Relaxed structures from a DFT study of these cases:
- an O vacancy with added H near the interface of SiO2 on the polar faces of 4H-SiC
- an O vacancy near the interface of SiO2 on the polar faces of 4H-SiC

They can include metastable forms and reference structures, such as a clean host or a free molecule. Learned potentials proposed many of the starting structures, and made any amorphous part.

A periodic cell (C91H9O62Si120, charge +1), relaxed in r2SCAN:
282
Lattice="11.0972 0 0 -0.4268 11.089 0 -0.8096 0.6209 25.9901" pbc="T T T"
C 4.066 4.638 0.501
C 4.932 1.637 0.644
C 3.178 7.631 0.623
C 7.963 1.046 0.727
C 0.979 5.307 0.719
C 6.165 6.867 0.696
C 8.284 9.029 0.701
C 10.852 0.115 0.754
C 1.889 2.385 0.753
C 10.018 3.057 0.771
C 7.036 3.893 0.77
C 9.188 6.07 0.808
C 0.188 8.292 0.796
C 5.306 9.819 0.782
C 2.318 10.563 0.752
Si 3.627 2.901 1.235
Si 2.759 5.857 1.169
Si 6.599 2.179 1.344
Si 5.744 5.133 1.294
Si 4.884 8.089 1.336
Si 1.899 8.822 1.342
Si 7.036 10.325 1.269
Si 1.462 0.666 1.377
Si 0.61 3.583 1.377
Si 8.74 4.321 1.385
Si -0.22 6.588 1.432
Si 7.86 7.323 1.353
Si 9.99 9.502 1.378
Si 4.035 11.045 1.362
Si 9.634 1.37 1.488
C 2.754 5.846 3.121
C 6.597 2.153 3.229
C 3.622 2.901 3.159
C 5.731 5.113 3.191
C 7.879 7.321 3.232
C 4.882 8.073 3.215
C 1.908 8.807 3.227
C 7.037 10.314 3.187
C 4.036 11.038 3.238
C 1.47 0.67 3.254
C 9.605 1.391 3.321
C 0.621 3.612 3.254
C 8.739 4.358 3.256
C -0.219 6.574 3.283
C 10.004 9.524 3.255
Si 5.312 3.388 3.841
Si 2.343 4.128 3.819
Si 4.452 6.342 3.823
Si 1.5 7.074 3.849
Si 6.595 8.573 3.836
Si 6.173 0.431 3.859
Si 3.187 1.181 3.856
Si 0.212 1.898 3.916
Si 8.301 2.634 3.887
Si 10.448 4.846 3.889
Si 7.441 5.595 3.853
Si 9.585 7.806 3.887
Si 3.609 9.308 3.865
Si 0.622 10.028 3.879
Si 8.729 10.754 3.895
C 5.315 3.381 5.741
C 2.345 4.127 5.731
C 7.444 5.596 5.744
C 4.456 6.344 5.727
C 1.495 7.074 5.745
C 6.592 8.566 5.735
C 6.172 0.418 5.752
C 3.186 1.174 5.758
C 0.203 1.899 5.791
C 8.299 2.632 5.767
C 10.445 4.851 5.768
C 9.587 7.809 5.769
C 3.609 9.305 5.758
C 0.624 10.031 5.773
C 8.726 10.756 5.776
Si 1.483 0.67 6.404
Si 9.581 1.397 6.386
Si 6.587 2.139 6.378
Si 3.614 2.894 6.386
Si 0.642 3.63 6.381
Si 8.729 4.362 6.373
Si 5.731 5.111 6.362
Si 2.765 5.845 6.382
Si -0.214 6.579 6.372
Si 7.867 7.328 6.364
Si 4.887 8.068 6.372
Si 1.909 8.799 6.39
Si 10.013 9.533 6.399
Si 7.017 10.279 6.395
Si 4.038 11.027 6.391
C 5.727 5.113 8.247
C -0.211 6.584 8.249
C 7.863 7.334 8.241
C 1.48 0.672 8.295
C 9.578 1.393 8.26
C 6.582 2.129 8.262
C 3.614 2.887 8.288
C 0.646 3.629 8.261
C 8.732 4.359 8.251
C 2.761 5.843 8.283
C 4.887 8.066 8.269
C 1.908 8.799 8.282
C 10.012 9.537 8.285
C 7.015 10.281 8.289
C 4.035 11.023 8.29
Si 6.993 3.86 8.842
Si 9.163 6.116 8.831
Si 7.875 0.92 8.918
Si 4.884 1.653 8.942
Si 1.911 2.402 8.929
Si 10.04 3.109 8.854
Si 4.035 4.609 8.922
Si 1.054 5.348 8.913
Si 6.165 6.832 8.892
Si 3.189 7.567 8.92
Si 0.199 8.303 8.905
Si 8.297 9.048 8.906
Si 5.309 9.786 8.925
Si 2.332 10.525 8.92
Si -0.663 11.268 8.912
C 10.05 3.098 10.717
C 6.984 3.849 10.696
C 9.162 6.12 10.682
C 7.877 0.923 10.831
C 1.907 2.409 10.84
C 4.037 4.608 10.835
C 1.052 5.344 10.825
C 6.165 6.829 10.793
C 3.191 7.569 10.83
C 0.193 8.297 10.799
C 8.295 9.046 10.803
C 5.308 9.785 10.834
C 2.327 10.525 10.813
C -0.667 11.276 10.807
C 4.88 1.651 10.877
Si 8.731 4.356 11.112
Si 1.472 0.675 11.422
Si 5.77 5.092 11.4
Si -0.258 6.562 11.403
Si 7.881 7.3 11.395
Si 1.895 8.8 11.429
Si 10.012 9.544 11.403
Si 7.02 10.28 11.445
Si 9.586 1.428 11.456
Si 6.606 2.164 11.458
Si 3.6 2.898 11.51
Si 0.603 3.624 11.461
Si 2.763 5.844 11.461
Si 4.9 8.059 11.468
Si 4.02 11 11.488
C 8.736 4.34 12.837
C 1.474 0.675 13.286
C 5.813 5.078 13.288
C -0.286 6.534 13.31
C 7.898 7.271 13.296
C 1.875 8.797 13.313
C 10.012 9.558 13.277
C 7.019 10.279 13.338
C 9.581 1.455 13.435
C 6.619 2.175 13.398
C 0.563 3.629 13.416
C 2.781 5.857 13.373
C 4.916 8.052 13.419
C 4.017 10.981 13.422
C 3.581 2.914 13.486
Si 7.636 5.438 13.813
Si 8.357 2.879 13.895
Si 10.193 4.793 13.863
Si 4.551 6.295 13.935
Si 1.418 7.069 13.907
Si 9.594 7.813 13.854
Si 0.609 10.043 13.9
Si 8.727 10.784 13.934
Si 6.171 0.426 13.971
Si 3.156 1.141 13.994
Si 0.218 1.882 14.001
Si 5.348 3.408 13.977
Si 2.246 4.19 14.045
Si 6.658 8.525 13.967
Si 3.557 9.216 14.034
C 8.719 4.407 15.162
H 1.261 7.142 15.357
O 9.536 7.946 15.492
O 6.067 0.421 15.597
O 2.936 1.002 15.641
O 5.516 3.616 15.618
O 4.779 6.16 15.577
O 6.978 8.564 15.611
O 0.64 10.208 15.561
O 8.727 10.526 15.573
O 0.419 1.688 15.656
O 2.005 4.47 15.672
O 3.336 8.942 15.669
Si 8.48 9.013 16.115
Si 1.469 0.563 16.208
H 8.704 4.443 16.248
Si 5.19 4.908 16.534
Si 6.266 0.728 17.147
Si 2.406 5.117 17.098
O 2.439 6.738 17.126
Si 3.116 8.206 17.094
O 7.556 1.693 17.307
O 3.887 4.567 17.44
O 6.279 5.268 17.677
O 8.747 8.965 17.695
O 4.955 1.47 17.77
O 4.564 8.146 17.798
O 6.086 10.39 17.895
O 1.139 11.49 17.86
O 2.123 9.088 18.084
O 10.046 1.443 18.163
O 1.5 4.572 18.329
Si 8.609 2.119 18.443
H -0.289 1.92 18.507
O 8.76 3.739 18.534
O 8.941 6.463 18.676
Si 5.574 9.057 18.654
Si 8.387 7.966 18.894
Si 1.589 10.342 18.896
O 6.795 8.094 19.119
Si 4.57 2.218 19.156
O 2.992 2.578 19.255
Si 5.886 5.039 19.272
O 5.478 3.49 19.468
Si 8.711 5.059 19.476
Si 1.908 3.704 19.644
H 0.129 10.027 19.694
O 8.012 1.49 19.827
H 4.854 5.952 19.752
O 4.776 9.541 19.964
O 7.247 5.215 20.14
O 0.533 2.982 20.161
O 9.163 8.568 20.193
O 2.445 10.661 20.223
O 4.918 1.151 20.314
O 9.828 4.878 20.626
Si 4.047 10.755 20.71
O 2.454 4.636 20.873
Si 10.025 9.677 20.909
O 9.248 11.016 21.241
Si 8.61 1.206 21.29
Si -0.501 3.608 21.28
O 9.532 2.474 21.692
O 1.066 6.689 21.738
O -0.154 9.04 22.036
Si 1.678 5.24 22.174
O 4.534 10.639 22.241
O 7.355 0.909 22.259
O 0.434 4.204 22.473
Si 0.235 7.619 22.767
Si 5.611 11.511 23.112
O 9.977 6.829 23.195
O 2.543 5.516 23.503
O 5.197 1.567 23.829
O 1.174 7.93 24.032
O 8.86 4.467 24.078
O 4.111 3.705 24.215
O 9.762 2.032 24.297
O 5.084 5.999 24.303
O 3.954 8.201 24.262
O 6.689 8.251 24.267
O 2.389 10.129 24.323
O 8.706 10.381 24.309
O 6.154 10.649 24.34
O -0.003 11.235 24.318
O 2.61 1.595 24.361
Si 9.596 5.891 24.47
Si 3.69 5.181 24.615
Si 4.062 2.214 24.759
Si 5.333 7.519 24.822
Si 2.466 8.579 24.776
Si 7.325 9.667 24.849
Si 1.496 11.327 24.905
Si 9.632 11.631 24.887
Si 8.805 3.13 25.038
O 7.449 2.148 25.312
O -0.081 5.692 25.27
O 8.546 6.768 25.344
H 0.999 3.018 25.648
H 6.258 4.501 25.666
H -0.643 8.867 25.691
H 4.46 10.449 25.681

A periodic cell (C91H9O62Si120, charge +3), relaxed in r2SCAN:
282
Lattice="11.0972 0 0 -0.4268 11.089 0 -0.8096 0.6209 25.9901" pbc="T T T"
C 4.061 4.645 0.506
C 10.844 0.106 0.747
C 7.952 1.041 0.733
C 4.914 1.647 0.66
C 0.974 5.306 0.718
C 6.173 6.869 0.698
C 3.193 7.639 0.655
C 8.294 9.026 0.706
C 2.312 10.56 0.749
C 1.883 2.387 0.753
C 10.011 3.055 0.763
C 7.031 3.892 0.77
C 9.178 6.061 0.828
C 0.191 8.288 0.8
C 5.306 9.822 0.786
Si 2.758 5.86 1.18
Si 3.615 2.909 1.253
Si 5.745 5.134 1.302
Si 7.035 10.326 1.279
Si 1.459 0.668 1.378
Si 6.591 2.181 1.351
Si 0.605 3.581 1.38
Si 8.731 4.314 1.401
Si -0.223 6.585 1.437
Si 7.862 7.319 1.371
Si 4.897 8.094 1.358
Si 1.899 8.823 1.358
Si 9.995 9.497 1.392
Si 4.031 11.046 1.369
Si 9.625 1.368 1.493
C 2.753 5.849 3.121
C 6.595 2.155 3.231
C 3.619 2.907 3.164
C 5.733 5.117 3.192
C 7.881 7.324 3.239
C 4.889 8.077 3.225
C 1.909 8.811 3.233
C 7.04 10.314 3.189
C 4.035 11.04 3.239
C 1.468 0.673 3.251
C 9.605 1.393 3.321
C 0.619 3.616 3.252
C 8.738 4.356 3.263
C -0.22 6.575 3.283
C 10.006 9.526 3.259
Si 5.313 3.392 3.844
Si 2.34 4.133 3.823
Si 4.453 6.345 3.827
Si 6.599 8.576 3.847
Si 6.174 0.433 3.861
Si 3.186 1.184 3.857
Si 0.212 1.902 3.917
Si 8.3 2.635 3.892
Si 10.447 4.848 3.893
Si 7.443 5.597 3.859
Si 1.499 7.077 3.853
Si 9.588 7.809 3.893
Si 3.612 9.312 3.87
Si 0.624 10.033 3.884
Si 8.731 10.757 3.899
C 5.319 3.386 5.74
C 2.347 4.133 5.73
C 7.449 5.602 5.746
C 4.46 6.348 5.726
C 1.499 7.08 5.744
C 6.599 8.572 5.739
C 6.176 0.423 5.751
C 3.188 1.179 5.755
C 0.206 1.905 5.789
C 8.303 2.637 5.769
C 10.448 4.857 5.768
C 9.593 7.815 5.77
C 3.614 9.31 5.759
C 0.628 10.038 5.773
C 8.732 10.762 5.777
Si 1.486 0.677 6.4
Si 9.585 1.403 6.386
Si 6.592 2.144 6.375
Si 3.618 2.9 6.381
Si 0.645 3.636 6.379
Si 8.734 4.367 6.374
Si 5.737 5.116 6.359
Si 2.768 5.851 6.378
Si -0.209 6.585 6.372
Si 7.874 7.334 6.364
Si 4.892 8.073 6.369
Si 1.913 8.805 6.387
Si 10.018 9.539 6.399
Si 7.024 10.286 6.394
Si 4.043 11.034 6.386
C 5.738 5.119 8.243
C -0.203 6.592 8.249
C 7.875 7.342 8.241
C 1.486 0.681 8.291
C 9.585 1.402 8.261
C 6.591 2.137 8.26
C 3.621 2.897 8.282
C 0.652 3.638 8.259
C 8.74 4.367 8.254
C 2.768 5.852 8.277
C 4.898 8.072 8.264
C 1.914 8.807 8.278
C 10.02 9.545 8.286
C 7.026 10.29 8.286
C 4.043 11.032 8.284
Si 7.003 3.866 8.838
Si 9.174 6.124 8.829
Si 7.882 0.928 8.912
Si 4.892 1.665 8.929
Si 1.918 2.412 8.918
Si 10.048 3.118 8.85
Si 4.044 4.62 8.909
Si 1.062 5.357 8.905
Si 6.178 6.838 8.88
Si 3.197 7.577 8.906
Si 0.207 8.311 8.9
Si 8.306 9.057 8.904
Si 5.321 9.796 8.91
Si 2.338 10.534 8.907
Si -0.656 11.276 8.906
C 10.062 3.108 10.718
C 6.997 3.856 10.698
C 9.177 6.13 10.685
C 7.886 0.933 10.833
C 1.917 2.422 10.832
C 4.051 4.625 10.821
C 1.063 5.357 10.82
C 6.187 6.834 10.779
C 3.205 7.582 10.815
C 0.205 8.309 10.8
C 8.307 9.058 10.81
C 5.324 9.798 10.818
C 2.334 10.538 10.802
C -0.659 11.285 10.806
C 4.891 1.666 10.865
Si 8.744 4.366 11.108
Si 1.48 0.689 11.402
Si 9.594 1.437 11.443
Si 0.617 3.639 11.448
Si 5.784 5.102 11.384
Si 2.776 5.859 11.438
Si -0.243 6.573 11.398
Si 7.897 7.309 11.387
Si 4.925 8.066 11.426
Si 1.91 8.812 11.411
Si 10.025 9.555 11.401
Si 7.029 10.292 11.44
Si 4.033 11.013 11.449
Si 6.614 2.172 11.451
Si 3.611 2.919 11.483
C 8.75 4.351 12.838
C 1.482 0.695 13.276
C 5.829 5.09 13.282
C -0.263 6.546 13.316
C 7.922 7.281 13.3
C 1.902 8.813 13.304
C 10.031 9.571 13.29
C 9.587 1.465 13.435
C 6.624 2.18 13.42
C 0.58 3.649 13.421
C 2.798 5.877 13.352
C 4.955 8.058 13.355
C 7.029 10.292 13.357
C 4.028 10.995 13.376
C 3.593 2.941 13.458
Si 7.649 5.451 13.806
Si 3.177 1.17 13.924
Si 8.365 2.891 13.888
Si 10.209 4.808 13.86
Si 4.563 6.318 13.887
Si 1.444 7.087 13.898
Si 9.619 7.821 13.854
Si 0.638 10.057 13.887
Si 8.743 10.794 13.935
Si 6.158 0.43 13.957
Si 0.22 1.904 13.968
Si 5.35 3.426 13.961
Si 2.265 4.221 14.035
Si 6.677 8.528 13.952
Si 3.611 9.22 13.952
C 8.732 4.418 15.164
H 1.314 7.171 15.353
O 4.771 6.217 15.546
O 9.562 7.953 15.508
O 5.921 0.379 15.612
O 2.974 1.078 15.577
O 5.477 3.639 15.619
O 6.996 8.563 15.617
O 3.567 8.885 15.582
O 0.703 10.241 15.556
O 8.738 10.535 15.595
O 0.381 1.699 15.657
O 2.045 4.551 15.674
Si 1.515 0.621 16.139
Si 8.497 9.014 16.102
H 8.721 4.463 16.25
Si 5.193 4.967 16.486
H 10.111 1.57 16.973
Si 3.354 8.214 17.02
Si 2.432 5.22 17.093
Si 6.043 0.539 17.167
O 2.469 6.861 17.182
O 3.914 4.669 17.448
O 7.005 1.764 17.531
O 6.298 5.353 17.625
O 8.752 8.903 17.726
O 1.738 0.566 17.772
O 9.66 1.321 17.796
O 4.749 7.966 17.837
O 2.709 9.456 17.883
O 6.091 10.265 17.882
O 4.491 0.914 18.004
O 1.54 4.628 18.323
Si 8.373 2.066 18.364
Si 2.584 10.936 18.424
O 8.636 3.668 18.491
O 8.974 6.376 18.749
Si 5.614 8.97 18.732
Si 8.357 7.841 18.816
O 5.541 3.38 19.151
Si 5.831 4.986 19.164
Si 4.55 2.167 19.276
O 6.874 8.095 19.311
O 3.02 2.613 19.37
Si 8.626 4.929 19.488
Si 1.89 3.754 19.641
H 4.761 5.783 19.746
O 8.048 1.428 19.822
O 4.882 9.559 20.029
O 2.684 10.893 20.049
O 0.532 3.018 20.134
O 7.155 5.154 20.102
O 9.333 8.311 20.337
O 5.151 1.227 20.43
H 9.904 7.524 20.498
O 9.711 4.763 20.662
Si 4.184 10.813 20.765
O 2.43 4.692 20.868
Si 8.516 1.23 21.326
Si -0.491 3.544 21.283
O 8.897 10.807 21.276
Si 9.643 9.494 21.488
O 9.629 2.321 21.686
O 0.981 6.685 21.784
Si 1.661 5.231 22.192
O 7.289 1.035 22.315
O -0.213 9.01 22.262
O 4.563 10.649 22.304
O 0.416 4.189 22.467
Si 0.248 7.527 22.946
O 9.917 6.816 23.229
Si 5.597 11.554 23.204
O 2.522 5.536 23.504
O 5.16 1.581 23.894
O 8.838 4.425 24.053
O 1.206 7.868 24.144
O 4.053 3.71 24.202
O 6.688 8.258 24.242
O 8.728 10.321 24.25
O 9.728 1.999 24.282
O 5.066 6.003 24.293
O 3.971 8.223 24.272
O 2.353 10.111 24.305
O -0.016 11.22 24.297
O 2.581 1.59 24.362
O 6.196 10.672 24.374
Si 9.537 5.839 24.509
Si 3.673 5.19 24.63
Si 4.009 2.237 24.798
Si 5.339 7.514 24.831
Si 2.503 8.592 24.835
Si 7.334 9.648 24.869
Si 1.481 11.318 24.91
Si 9.628 11.613 24.891
Si 8.784 3.102 25.046
O 7.432 2.131 25.314
O -0.114 5.693 25.261
O 8.48 6.719 25.353
H 0.999 3.022 25.647
H 6.258 4.5 25.666
H -0.64 8.874 25.695
H 4.457 10.447 25.685

A periodic cell (C91H9O62Si120, charge +3), relaxed in r2SCAN:
282
Lattice="11.0972 0 0 -0.4268 11.089 0 -0.8096 0.6209 25.9901" pbc="T T T"
C 4.057 4.637 0.503
C 3.178 7.625 0.638
C 7.961 1.028 0.73
C 4.913 1.642 0.652
C 0.97 5.299 0.719
C 6.163 6.861 0.691
C 8.284 9.016 0.709
C 10.85 0.098 0.766
C 1.882 2.382 0.754
C 10.014 3.049 0.775
C 7.033 3.884 0.759
C 9.177 6.057 0.817
C 0.183 8.278 0.801
C 5.301 9.815 0.78
C 2.307 10.551 0.763
Si 2.752 5.846 1.183
Si 6.597 2.174 1.342
Si 3.616 2.907 1.254
Si 5.741 5.125 1.297
Si 4.888 8.082 1.348
Si 7.032 10.315 1.287
Si 1.46 0.674 1.393
Si 0.605 3.579 1.39
Si 8.73 4.312 1.398
Si -0.229 6.572 1.442
Si 7.854 7.307 1.37
Si 1.891 8.798 1.363
Si 9.985 9.477 1.402
Si 4.044 11.045 1.38
Si 9.62 1.372 1.508
C 2.75 5.84 3.12
C 6.596 2.145 3.221
C 3.618 2.899 3.162
C 5.731 5.108 3.186
C 7.877 7.315 3.236
C 4.882 8.068 3.216
C 1.905 8.802 3.23
C 7.036 10.306 3.189
C 4.033 11.033 3.238
C 1.468 0.665 3.254
C 9.604 1.384 3.327
C 0.618 3.608 3.256
C 8.736 4.349 3.259
C -0.223 6.567 3.284
C 10.002 9.517 3.261
Si 5.312 3.384 3.842
Si 2.34 4.125 3.828
Si 4.451 6.336 3.826
Si 6.594 8.566 3.846
Si 6.174 0.427 3.864
Si 3.186 1.179 3.862
Si 0.211 1.896 3.925
Si 8.297 2.63 3.895
Si 10.444 4.84 3.897
Si 7.439 5.589 3.86
Si 1.496 7.066 3.857
Si 9.583 7.798 3.897
Si 3.61 9.302 3.871
Si 0.621 10.023 3.888
Si 8.727 10.747 3.905
C 6.174 0.415 5.748
C 5.317 3.378 5.735
C 2.345 4.125 5.729
C 7.446 5.593 5.743
C 4.458 6.34 5.722
C 1.497 7.072 5.743
C 6.595 8.564 5.734
C 3.186 1.172 5.754
C 0.204 1.896 5.79
C 8.3 2.629 5.767
C 10.446 4.848 5.768
C 9.59 7.806 5.769
C 3.611 9.302 5.755
C 0.625 10.029 5.771
C 8.729 10.754 5.776
Si 1.485 0.669 6.405
Si 9.582 1.395 6.389
Si 6.589 2.136 6.378
Si 3.617 2.893 6.384
Si 0.643 3.628 6.383
Si 8.731 4.359 6.376
Si 5.734 5.108 6.359
Si 2.767 5.843 6.381
Si -0.212 6.577 6.375
Si 7.87 7.326 6.365
Si 4.889 8.064 6.37
Si 1.911 8.797 6.39
Si 10.015 9.53 6.402
Si 7.02 10.277 6.396
Si 4.04 11.025 6.389
C 5.735 5.11 8.238
C -0.206 6.584 8.246
C 7.872 7.334 8.237
C 1.484 0.673 8.289
C 9.583 1.394 8.259
C 6.588 2.129 8.257
C 3.619 2.888 8.28
C 0.65 3.631 8.257
C 8.737 4.359 8.25
C 2.766 5.844 8.274
C 4.894 8.064 8.26
C 1.912 8.8 8.275
C 10.018 9.537 8.283
C 7.023 10.282 8.283
C 4.04 11.024 8.281
Si 7 3.858 8.839
Si 9.171 6.116 8.829
Si 7.879 0.92 8.914
Si 4.89 1.656 8.932
Si 1.916 2.405 8.92
Si 10.046 3.11 8.852
Si 4.042 4.612 8.911
Si 1.06 5.35 8.907
Si 6.175 6.829 8.88
Si 3.195 7.569 8.908
Si 0.205 8.303 8.902
Si 8.303 9.049 8.904
Si 5.317 9.787 8.911
Si 2.337 10.526 8.91
Si -0.658 11.268 8.908
C 10.059 3.1 10.715
C 6.994 3.848 10.694
C 9.174 6.122 10.68
C 7.883 0.926 10.828
C 1.915 2.415 10.829
C 4.048 4.617 10.818
C 1.061 5.349 10.816
C 6.183 6.826 10.773
C 3.202 7.574 10.812
C 0.203 8.3 10.796
C 8.304 9.05 10.804
C 5.32 9.789 10.813
C 2.333 10.53 10.8
C -0.662 11.278 10.802
C 4.888 1.658 10.862
Si 8.741 4.358 11.107
Si 1.478 0.681 11.403
Si 9.592 1.43 11.445
Si 5.782 5.094 11.385
Si 2.773 5.851 11.441
Si -0.245 6.565 11.399
Si 7.894 7.3 11.385
Si 4.921 8.057 11.427
Si 1.907 8.804 11.413
Si 10.023 9.547 11.4
Si 7.026 10.284 11.438
Si 6.612 2.164 11.452
Si 3.609 2.912 11.486
Si 0.614 3.631 11.45
Si 4.031 11.005 11.453
C 8.747 4.343 12.835
C 1.48 0.688 13.271
C 5.826 5.082 13.277
C 2.794 5.87 13.35
C -0.267 6.539 13.31
C 7.918 7.273 13.288
C 4.95 8.048 13.349
C 1.898 8.806 13.301
C 10.029 9.564 13.281
C 7.024 10.285 13.345
C 9.585 1.457 13.43
C 6.623 2.173 13.412
C 0.577 3.642 13.416
C 4.028 10.987 13.377
C 3.59 2.934 13.455
Si 7.646 5.444 13.804
Si 9.613 7.815 13.849
Si 3.175 1.162 13.923
Si 8.363 2.884 13.886
Si 10.205 4.802 13.859
Si 4.561 6.309 13.888
Si 1.439 7.08 13.899
Si 6.674 8.521 13.945
Si 0.634 10.051 13.888
Si 8.738 10.784 13.931
Si 6.159 0.424 13.959
Si 0.218 1.896 13.966
Si 5.348 3.418 13.961
Si 2.26 4.215 14.039
Si 3.608 9.209 13.954
C 8.729 4.411 15.161
H 1.308 7.163 15.351
O 4.769 6.201 15.54
O 9.552 7.945 15.491
O 5.934 0.395 15.611
O 2.973 1.07 15.573
O 5.476 3.628 15.612
O 6.985 8.555 15.598
O 3.56 8.867 15.577
O 0.7 10.239 15.553
O 8.727 10.522 15.578
O 0.386 1.697 15.65
O 2.032 4.545 15.673
Si 1.515 0.616 16.144
Si 8.485 9 16.106
H 8.715 4.459 16.247
Si 5.191 4.954 16.488
H 10.122 1.596 16.958
Si 3.348 8.205 17.023
Si 2.428 5.209 17.098
Si 6.063 0.531 17.171
O 2.462 6.849 17.176
O 3.908 4.651 17.439
O 7.021 1.75 17.56
O 6.304 5.334 17.611
O 8.739 8.918 17.699
O 1.75 0.571 17.774
O 9.68 1.331 17.779
O 4.736 7.952 17.834
O 2.705 9.459 17.869
O 6.085 10.243 17.862
O 4.5 0.918 17.996
O 1.549 4.606 18.331
Si 8.401 2.074 18.375
Si 2.602 10.938 18.415
O 8.658 3.673 18.493
O 8.973 6.389 18.671
Si 5.651 8.928 18.716
Si 8.447 7.89 18.875
O 5.559 3.389 19.158
Si 5.876 4.994 19.164
Si 4.576 2.17 19.273
O 6.891 8.042 19.253
O 3.045 2.609 19.399
Si 8.671 4.982 19.447
Si 1.91 3.75 19.658
H 4.797 5.786 19.738
O 8.118 1.406 19.832
O 4.922 9.537 20.021
O 2.717 10.885 20.041
O 7.198 5.153 20.094
O 0.563 3.006 20.177
O 9.279 8.481 20.196
O 5.195 1.215 20.408
O 9.764 4.803 20.615
Si 4.227 10.799 20.733
O 2.448 4.707 20.877
Si 8.572 1.255 21.345
Si -0.484 3.597 21.275
Si 9.654 9.512 21.28
O 9.049 10.923 21.439
O 9.604 2.419 21.73
O 1.02 6.736 21.762
Si 1.665 5.278 22.178
O 7.319 1.055 22.324
O -0.304 9.075 22.282
O 4.579 10.663 22.29
O 0.419 4.245 22.471
Si 0.197 7.559 22.862
O 9.915 6.796 23.209
Si 5.618 11.568 23.177
O 2.517 5.578 23.51
H -0.077 10.433 23.612
O 5.17 1.581 23.899
O 8.841 4.428 24.067
O 1.129 7.916 24.104
O 4.013 3.707 24.183
O 6.669 8.256 24.248
O 9.812 2.022 24.312
O 5.066 5.987 24.298
O 3.942 8.195 24.264
O 2.329 10.085 24.284
O 8.718 10.348 24.305
O -0.021 11.149 24.281
O 2.574 1.578 24.36
O 6.192 10.676 24.362
Si 9.552 5.85 24.494
Si 3.658 5.193 24.619
Si 4.02 2.244 24.789
Si 5.324 7.502 24.824
Si 2.464 8.543 24.808
Si 7.307 9.642 24.875
Si 9.529 11.636 24.948
Si 1.575 11.307 24.965
Si 8.813 3.117 25.054
O 7.497 2.082 25.308
O -0.112 5.684 25.268
O 8.497 6.733 25.346
H 0.993 3.028 25.649
H 6.262 4.501 25.654
H -0.657 8.836 25.697
H 4.464 10.445 25.678
